Calculated properties

- TaNbMo₆ in #123, chromium dopant on a niobium site, site fraction 1/4: r²SCAN substitution energy 1.04 eV